## Sr2Pd4As2BiP (#99)
r2SCAN results
lattice parameter a: 4.406 Å
c: 10.76 Å
D_calc: 7.875 g cm⁻³
average distance from each atom to its closest neighbor: 2.687 Å
avg. distance from Bi to its 5 NNs: 2.798 Å

## rhombohedral indium sesquioxide, Hg-on-In substitution (HgIn), 1/12 substitution
PBE results
substitutional energy: 4.6 eV

## CoSi2 (cobalt disilicide) (#123), (110) facet, slab thickness = 5.7 Å
PET-OMat-S (machine-learned potential) results
E_surf: 1.1 J m⁻²

## HfSn2S5Se (#156), neutral S-on-Se antisite (SSe), 36 atoms/cell
HSE06@PBE results
calculated largest gap near EF: 1.724 eV
calculated E_gap (HOMO-LUMO): 1.724 eV

## TaVSn4S2Se10, 2D slab
r2SCAN results
D(E) averaged from about 0.4 eV below to about 0.4 eV above EF: 0.261 states/eV per atom
alloy formation energy referenced to the corresponding VSn2SSe5 and TaSn2SSe5 sheets: -1.363 meV atom⁻¹

## TiVO4 (#65), (100) facet, slab thickness = 9.7 Å
PBEsol results
average distance from each atom to its closest neighbor: 1.852 Å
film thickness measured between the outermost atomic centers: 8.900 Å
shortest interatomic contact: 1.766 Å

## wurtzite Si0.5Ge0.5 (#186)
HSE06@PBE results
calculated largest gap near EF: 0.957 eV
calculated E_gap (HOMO-LUMO): 0.957 eV
experiment: Si0.5Ge0.5 (alloy, amorphous): optical gap = 1.43 eV (film, hydrogenated a-Si,Ge:H, about 50 at.% Ge, magnetron sputtered, Tauc plot)

## TiNbO4 (#65), (010) facet, slab thickness = 10.0 Å
LDA results
electron work function: 4.4 eV

## Pb3SnO4 (#25), 2D slab, 2-layer-thick film
LDA results
calculated minimum direct band gap: 1.772 eV

## ZnBr2 (zinc(II) bromide), 2D slab
MS2 results
electron affinity: 3.4 eV

## AlNi, (110) thin film, roughly 10 Å in thickness, outermost Al sites occupied by Ti
PBE results
D(E) averaged from about 0.2 eV below to about 0.2 eV above EF: 0.610 states/eV per atom

## MgPb3I8 (#10), 2D slab, layer count 1
PBE0@PBE results
calculated VBM–CBM gap: 4.1 eV

## hcp elemental ruthenium (#194), (10-10) facet, slab thickness = 4.6 Å
optB88-vdW results
D(E) averaged from about 0.2 eV below to about 0.2 eV above EF: 1.594 states/eV per atom

## TaSnS2Se2 (#10), 2D slab, 2-layer-thick film
WC results
D(E) averaged from about 0.2 eV below to about 0.2 eV above EF: 0.383 states/eV per atom

## BiSb3Te6 (#6), 2D slab, 2-layer-thick film
LDA results
valence band maximum below the vacuum level: 5.0 eV

## ordered Sn0.25Ge0.75 (#12), (001) facet, H-passivated thin film, t = 7.2 Å
PBEsol results
calculated minimum direct band gap: 1.020 eV

## TaMoSe4 (#187), Cl-on-Se substitution (ClSe) (next to 3 Mo), 1/16 substitution
r2SCAN results
D(E) averaged from about 0.4 eV below to about 0.4 eV above EF: 0.429 states/eV per atom

## PtF4 (platinum(IV) fluoride) (#43), (010) facet, slab thickness = 9.6 Å
rSCAN results
calculated VBM–CBM gap: 0.0 eV

## Zintl phase sodium thallide, In-on-Tl substitution (InTl), dopant: In, 6.25%
PBEsol results
lattice parameter a: 7.467 Å
⟨d⟩ from the doped site to its 8 NNs: 3.215 Å
per-atom volume change ΔV/V0: -0.522 %

## TiRu2Al (P4/mmm), (110) surface, 4.3 Å film
PBE results
electron work function: 4.6 eV

## CO2 (carbon dioxide) (#46), P-on-O substitution (PO) (site 2 of 3), dopant: P, 12.5%
HSE06@PBE results
calculated E_gap (HOMO-LUMO): 2.426 eV
total spin moment per cell: 1 Bohr magnetons
maximum local spin moment: 0.356 Bohr magnetons

## ordered In0.5Ga0.5P0.75As0.25 (#6)
PBEsol results
lattice parameter a: 6.636 Å
lattice constant b: 4.006 Å
c: 6.994 Å
∠(a, c) of the conventional cell: 90.14 °

## NbW2CrP2 (#99), (110) facet, slab thickness = 9.0 Å
PBEsol results
remark: doubtful
D(E) averaged from about 0.2 eV below to about 0.2 eV above EF: 0.664 states/eV per atom

## Ta3GeSi5 (#5), (001) facet, slab thickness = 6.6 Å
r2SCAN results
D(E) averaged from about 0.2 eV below to about 0.2 eV above EF: 0.706 states/eV per atom

## CdI2-type iron dibromide, 2D slab, 4-layer-thick film
r2SCAN+rVV10 results
energy of cleavage: 0.2 J m⁻²

## InGaAlAs3 (#44), (010) facet, slab thickness = 6.2 Å
HSE06@PBE results
electron affinity: 4.6 eV

## Rb2CdI2Cl2 (#139)
PBEsol results
remark: doubtful: the cell and its end members may not have kept one structure
energy of mixing ΔE_mix (reference states: Rb2CdCl4 and Rb2CdI4, both in space group I4/mmm): -33.82 meV atom⁻¹

## LiMgN (lithium magnesium nitride), (101) thin film, roughly 12 Å in thickness, outermost Li sites occupied by Cu
PBEsol results
electron affinity: 2.3 eV

## YInGe2O7 (#5)
PBE results
avg. distance from Ge to its 4 NNs: 1.776 Å

## Bi2Sb6SeS11 (Pm)
rev-vdW-DF2 results
remark: doubtful: the gap is so narrow that the bands may be inverted
hole effective mass (harmonic mean over directions): 0.404 mₑ

## Cs4TiGeCl12 (R-3m), neutral O interstitial, 36-atom cell, from the pure elements
r2SCAN results
remark: doubtful: it includes the strain energy of another functional's geometry
formation energy: 0.4 eV

## Ge5Si3C2 (R3m), (11-20) surface, 3.6 Å film
PBEsol results
E_surf: 0.6 J m⁻²